Calculated properties

| Formula | Symmetry | Method | Result |
|---|---|---|---|
| K3NaPa2Se6 | C2/m | r2SCAN+rVV10 | minimum protactinium–selenium bond distance d_min 2.71 Å; minimum sodium–selenium bond distance d_min 3.03 Å; minimum potassium–selenium bond distance d_min 3.23 Å |
| C16H38Cl2CuN6O8 | P-1 | r2SCAN+rVV10 | minimum nitrogen–hydrogen bond distance d_min 1.02 Å; minimum hydrogen–carbon bond distance d_min 1.09 Å; minimum nitrogen–carbon bond distance d_min 1.43 Å; minimum oxygen–chlorine bond distance d_min 1.44 Å; minimum nitrogen–copper bond distance d_min 2.00 Å |
| Cs2H2Te | C2/c | r2SCAN+rVV10 | dNN(H–H) 0.75 Å; minimum cesium–hydrogen bond distance d_min 3.59 Å; minimum cesium–tellurium bond distance d_min 3.80 Å |
| BiMgRh2O6 | #146 | r²SCAN | minimum rhodium–oxygen bond distance d_min 2.02 Å; minimum magnesium–oxygen bond distance d_min 2.11 Å; minimum bismuth–oxygen bond distance d_min 2.23 Å |
| Cs2CaPu3O12 | #2 | r²SCAN | minimum plutonium–oxygen bond distance d_min 1.84 Å; minimum calcium–oxygen bond distance d_min 2.32 Å; minimum cesium–oxygen bond distance d_min 3.33 Å |
| C11H16O5 | P-1 | r2SCAN+rVV10 | minimum carbon–hydrogen bond distance d_min 1.09 Å; minimum carbon–oxygen bond distance d_min 1.21 Å |
| LiAcPuO5 | #15 | r2SCAN+U | minimum plutonium–oxygen bond distance d_min 1.95 Å; minimum lithium–oxygen bond distance d_min 2.01 Å; minimum actinium–oxygen bond distance d_min 2.44 Å |
| Y2Co(SO4)2(TeO3)2 | P-1 | r2SCAN+U | minimum sulfur–oxygen bond distance d_min 1.48 Å; minimum tellurium–oxygen bond distance d_min 1.88 Å; minimum cobalt–oxygen bond distance d_min 2.06 Å; minimum yttrium–oxygen bond distance d_min 2.25 Å |
| LiAgHgBr4 | #74 | r2SCAN+rVV10 | minimum mercury–bromine bond distance d_min 2.65 Å; minimum lithium–bromine bond distance d_min 2.72 Å; minimum silver–bromine bond distance d_min 2.82 Å |
| Sr4Ce3PuN8 | #166 | r²SCAN | minimum plutonium–nitrogen bond distance d_min 2.41 Å; minimum cerium–nitrogen bond distance d_min 2.43 Å; minimum strontium–nitrogen bond distance d_min 2.72 Å |
| MnPt6Ag | #123 | r²SCAN | minimum manganese–platinum bond distance d_min 2.75 Å; dNN(Pt–Pt) 2.75 Å; minimum platinum–silver bond distance d_min 2.78 Å |
| Cs2RbCeF6 | #14 | r2SCAN+U | minimum cerium–fluorine bond distance d_min 2.30 Å; minimum rubidium–fluorine bond distance d_min 2.75 Å; minimum cesium–fluorine bond distance d_min 2.98 Å |
| Ca2Pt3Ge4 | #64 | r²SCAN | minimum platinum–germanium bond distance d_min 2.52 Å; minimum calcium–germanium bond distance d_min 3.04 Å |
| La2NiRhO6 | P21/c | r2SCAN+U | minimum rhodium–oxygen bond distance d_min 1.98 Å; minimum nickel–oxygen bond distance d_min 2.04 Å; minimum lanthanum–oxygen bond distance d_min 2.40 Å |
| C20H24Mo2N2O8 | #2 | r2SCAN+rVV10 | minimum hydrogen–carbon bond distance d_min 1.08 Å; minimum carbon–oxygen bond distance d_min 1.27 Å; minimum nitrogen–carbon bond distance d_min 1.34 Å; dNN(C–C) 1.39 Å; minimum molybdenum–oxygen bond distance d_min 2.09 Å |
| Pd2Si | I4/mmm | r²SCAN | minimum palladium–silicon bond distance d_min 2.46 Å |
| Y2Ti3Sn4 | #62 | r²SCAN | minimum titanium–tin bond distance d_min 2.77 Å; minimum yttrium–tin bond distance d_min 3.01 Å |
| NbRh4Al5 | #123 | r²SCAN | minimum rhodium–aluminum bond distance d_min 2.57 Å; minimum niobium–aluminum bond distance d_min 2.86 Å |
| BaCu3As3 | Pm-3n | r²SCAN | minimum copper–arsenic bond distance d_min 2.36 Å; minimum barium–copper bond distance d_min 3.73 Å |
| ordered Mo3Ga0.5Al0.5 | #200 | r²SCAN | dNN(Mo–Mo) 2.47 Å; minimum molybdenum–aluminum bond distance d_min 2.76 Å; minimum molybdenum–gallium bond distance d_min 2.76 Å |
| Mg3Ag2Ga3 | #63 | r²SCAN | dNN(Ga–Ga) 2.50 Å; minimum silver–gallium bond distance d_min 2.57 Å; minimum magnesium–gallium bond distance d_min 2.81 Å |
| Cs2RbV3F12 | #2 | r2SCAN+U | minimum vanadium–fluorine bond distance d_min 1.87 Å; minimum rubidium–fluorine bond distance d_min 2.77 Å; minimum cesium–fluorine bond distance d_min 2.91 Å |
| BaYCl5 | #15 | r2SCAN+rVV10 | minimum yttrium–chlorine bond distance d_min 2.58 Å; minimum barium–chlorine bond distance d_min 3.09 Å |
| Pd5Se | #65 | r²SCAN | minimum palladium–selenium bond distance d_min 2.67 Å; dNN(Pd–Pd) 2.68 Å |
| Er4Ni2InGe4 | #12 | r²SCAN | minimum nickel–germanium bond distance d_min 2.35 Å; minimum indium–germanium bond distance d_min 2.82 Å; minimum erbium–germanium bond distance d_min 2.88 Å |
| MgPd12Au3 | P4/mmm | r²SCAN | minimum magnesium–palladium bond distance d_min 2.76 Å; dNN(Pd–Pd) 2.76 Å; minimum palladium–gold bond distance d_min 2.79 Å |
| SmRh4B4 | #137 | r²SCAN | dNN(B–B) 1.81 Å; minimum rhodium–boron bond distance d_min 2.20 Å; minimum samarium–rhodium bond distance d_min 2.97 Å |
| HfZrRh2Sb2 | #160 | r²SCAN | minimum rhodium–antimony bond distance d_min 2.70 Å; minimum hafnium–rhodium bond distance d_min 2.71 Å; minimum zirconium–rhodium bond distance d_min 2.72 Å |
| Au2SnTe3 | #44 | r2SCAN+rVV10 | minimum gold–tellurium bond distance d_min 2.68 Å; minimum tin–tellurium bond distance d_min 2.79 Å |
| Zr2MoNi | #123 | r²SCAN | minimum zirconium–nickel bond distance d_min 2.83 Å; minimum zirconium–molybdenum bond distance d_min 2.84 Å |
| ThAuSi | #187 | r²SCAN | minimum gold–silicon bond distance d_min 2.47 Å; minimum thorium–gold bond distance d_min 3.25 Å |
| Cs2GaNpBr6 | #12 | r2SCAN+U | minimum neptunium–bromine bond distance d_min 2.90 Å; minimum gallium–bromine bond distance d_min 3.06 Å; minimum cesium–bromine bond distance d_min 3.66 Å |